Simulation summary

Compound; Space group; Case; Method; Remark; Result
4H-SiC; P63mc; Cd on Si's site, 4H polytype, charge +1, spin 3/2, on the hexagonal site of Si, about C3v symmetry, nucleus: C with 4 Si at 1.88 to 1.89 Å, 2.88 Å from the atom with the most spin, mean of 6 alike; r2SCAN on HSE06 geometries; -; net unpaired spin inside the atomic Voronoi polyhedron 0.062 electrons
germanium-I; -; substitutional ruthenium atom, at the measured lattice, charge -1, spin 1/2, about C3v symmetry, nucleus: Ge with 4 Ge at 2.45 Å, 6.23 Å from the atom with the most spin, mean of 3 alike; hybrid DFT (HSE06); sensitive to the k-mesh; "net unpaired spin inside the atomic Voronoi polyhedron 0.022 electrons; site-projected net spin of s character (PAW sphere) 0.005 electrons; PAW-sphere p spin population of the atom 0.008 electrons"
zinc-blende Si₀.₅Ge₀.₅; F4̄3m; boron–fluorine complex (B_Ge–Fᵢ), an ordered alloy, charge -1, spin 1/2, about Cs symmetry, nucleus: Ge with 1 F at 2.24 Å and 3 Si at 2.35 to 2.36 Å, with the most spin; DD-PBE0 on HSE06 geometries; "this charge is never the stable one; probably depends on the cell's size"; net unpaired spin inside the atomic Voronoi polyhedron 0.270 electrons
monoclinic hafnium oxide; -; lutetium–niobium complex (Lu_Hf–Nb_Hf), charge -1, spin 1/2, about C1 symmetry, nucleus: Lu with 7 O at 2.15 to 2.34 Å, part of the defect, 3.29 Å from the atom with the most spin; DD-PBE0 on HSE06 geometries; -; net unpaired spin inside the atomic Voronoi polyhedron 0.000 electrons
α-alumina; -; silicon–zirconium complex (Si_Al–Zr_Al), charge -1, spin 1/2, about C1 symmetry, nucleus: Zr with 6 O at 2.10 to 2.23 Å, part of the defect and with the most spin; r2SCAN on HSE06 geometries; this charge is never the stable one; net unpaired spin inside the atomic Voronoi polyhedron 0.615 electrons
diamond cubic Si; Fd-3m; Zn on Si's site next to interstitial Ni, charge 0, spin 1, about C3v symmetry, nucleus: Si with 4 Si at 2.36 Å, 5.99 Å from the atom with the most spin, mean of 6 alike; hybrid DFT (HSE06); the ground state is unsure; "net unpaired spin inside the atomic Voronoi polyhedron 0.019 electrons; site-projected net spin of s character (PAW sphere) 0.002 electrons; PAW-sphere p spin population of the atom 0.007 electrons; d-orbital spin population in the atom's PAW sphere 0.001 electrons"
alpha-quartz silica; P3₂21; sulfur–fluorine complex (S_O–Fᵢ), charge 0, spin 1/2, about C1 symmetry, nucleus: F with 1 Si at 1.60 Å, part of the defect, 4.23 Å from the atom with the most spin; hybrid DFT (HSE06); -; "net unpaired spin inside the atomic Voronoi polyhedron 0.001 electrons; PAW-sphere p spin population of the atom 0.001 electrons"
wurtzite aluminum nitride; P6₃mc; oxygen–silicon complex (O_N–Si_Al), charge +1, spin 1/2, about Cs symmetry, nucleus: Si with 3 N at 1.78 Å, part of the defect and with the most spin; hybrid DFT (HSE06); this charge is never the stable one; "net unpaired spin inside the atomic Voronoi polyhedron 0.504 electrons; site-projected net spin of s character (PAW sphere) 0.096 electrons; PAW-sphere p spin population of the atom 0.174 electrons; d-orbital spin population in the atom's PAW sphere 0.008 electrons"
hexagonal lanthanum oxide; P3̄m1; titanium substituting for lanthanum, charge 0, spin 1/2, about Cs symmetry, nucleus: Ti with 4 O at 1.91 to 2.03 Å, part of the defect and with the most spin; r2SCAN on HSE06 geometries; -; net unpaired spin inside the atomic Voronoi polyhedron 0.866 electrons
ordered Hf₀.₅Zr₀.₅O₂; Pc; tungsten–vacancy complex (W_Hf–Vac_Hf), polar orthorhombic phase, Hf and Zr in alternate (001) planes, charge -3, spin 1/2, about C1 symmetry, nucleus: Zr with 7 O at 1.94 to 2.46 Å, 3.87 Å from the atom with the most spin; PBEsol on HSE06 geometries; -; net unpaired spin inside the atomic Voronoi polyhedron 0.005 electrons
rutile titanium dioxide; P4₂/mnm; iridium substituting for titanium, charge 0, spin 1/2, about C2h symmetry, nucleus: Ir with 6 O at 1.96 to 2.02 Å, part of the defect and with the most spin; PBEsol on HSE06 geometries; -; net unpaired spin inside the atomic Voronoi polyhedron 0.527 electrons
rutile tin dioxide; P4₂/mnm; gallium–zinc complex (Ga_Sn–Zn_Sn), charge -2, spin 1/2, about Cs symmetry, nucleus: Sn with 6 O at 2.06 to 2.07 Å, 4.82 Å from the atom with the most spin, mean of 2 alike; PBEsol on HSE06 geometries; -; net unpaired spin inside the atomic Voronoi polyhedron 0.000 electrons